First-principles data

With SCAN, we obtain for orthorhombic HfSn3O8 [Cmmm, orthorhombic] (at 1.5 GPa) a conduction-band effective mass of 0.22 m₀.
Calculations on orthorhombic Sr3Zr2TiO9 [Cmmm, orthorhombic] with DFT (PBEsol) yield a conduction-band effective mass of 0.64 m₀.
With PW91, we obtain for trigonal Cs2PtC2 [P-3m1, trigonal] a conduction-band effective mass of 0.34 m₀.
Calculations on tetragonal Pb2SnTiO6 [P4/mmm, tetragonal] with PBEsol+U yield a conduction-band effective mass of 0.30 m₀.
Calculations on B3AlP4 [Cm] with r2SCAN+D3(BJ) yield a conduction-band effective mass of 0.35 m₀.
Calculations on orthorhombic ordered W0.5Mo0.5S0.5Te1.5 [Imm2, orthorhombic] with DFT (PBEsol) yield a conduction-band effective mass of 0.57 m₀.
With GLLB-SC, we obtain for tetragonal ordered Sc0.25Ga0.25Al0.5N [P-42m, tetragonal] (+2.25% shear strain between [001] and [100]) a conduction-band effective mass of 0.30 m₀.
With DFT (PBEsol), we obtain for monoclinic ordered In0.2Ga0.4Al0.4N [Cm, monoclinic] (+0.8% uniaxial strain along [001]) a conduction-band effective mass of 0.20 m₀.